Simulation summary

Task: estimate the RPBE result for diffusion of the pair of substitutional P and a vacancy on Ni sites along the (110) twin boundary in MnP-type NiSi (remark: not checked against measurements; a path might leave an antisite behind; the defect's lowest form includes an antisite, and might come apart).
Answer: minimum migration barrier over directions, relative to the bulk value -0.26 eV and migration barrier in the easiest direction minus the bulk's, plus the segregation energy -1.03 eV

Q: What does RPBE give for diffusion of the pair of substitutional Si and a vacancy on Ni sites along the coincidence interface of NiAl(110) with Si-terminated 3C-SiC(111) (domain-matched at 10:14 surface unit cells, 10.9° twist, SiC carrying strains of 1.4% and -0.6%) (remark: the same calculation in r2SCAN missed its lab check; an idealized interface; a path might leave an antisite behind; the defect's lowest form includes an antisite, and might come apart)?
A: The minimum migration barrier over directions, relative to the bulk value is 0.74 eV and the migration barrier in the easiest direction minus the bulk's, plus the segregation energy is -0.39 eV.

Task: estimate the RPBE result for diffusion of the interstitial B along the Σ5 (310)[001] symmetric tilt grain boundary in fluorite CoSi2 (remark: not checked against measurements; a path might leave an antisite behind; the defect's lowest form includes an antisite, and might come apart; some host atoms leave their sites in the lowest form).
Answer: minimum migration barrier over directions, relative to the bulk value -0.58 eV and migration barrier in the easiest direction minus the bulk's, plus the segregation energy -1.61 eV

Q: What does RPBE give for diffusion of the interstitial F along the coherent interface of C54 TiSi2(001) with O-terminated α-quartz SiO2(0001) (1:1 commensurate surface cells, twist angle 0.1°, in-plane strains of -2.9% and -3.4% in SiO$_{2}$, axes chosen so that a < b < c) (remark: the same calculation in r2SCAN missed its lab check; an idealized interface; some host atoms leave their sites in the lowest form)?
A: The minimum migration barrier over directions, relative to the bulk value is 1.41 eV and the migration barrier in the easiest direction minus the bulk's, plus the segregation energy is -2.27 eV.

Task: estimate the RPBE result for diffusion of the pair of substitutional S and a vacancy on Al sites along the Σ5 (310)[001] symmetric tilt grain boundary in CsCl-type RuAl (remark: not checked against measurements; the defect's lowest form includes an antisite, and might come apart; not relaxed in its magnetic state; a lower path may exist).
Answer: minimum migration barrier over directions, relative to the bulk value -1.26 eV and migration barrier in the easiest direction minus the bulk's, plus the segregation energy -3.53 eV